Calculated properties

transition-state theory on r²SCAN+rVV10 run on organosilicate glass (SiCOH) with one methyl group to each Si (modelled as Si22C22O33H66), reaction Si-O + HBr → Si-Br + H-O of one molecule with one Si-O bond, at one 1.65 Å bond picked for a low product, with the attacked Si bonded to 3 O and 1 C, and the leaving O to 2 Si at an angle of 128° to the bond (remark: not checked against measurements; the glass is a bond-switching model; rough, as the saddle's unstable mode wasn't resolved; no tunnelling or back reaction) finished: lg A at 900 °C (prefactor A in s⁻¹, incl. ZPVE contribution) = 11.4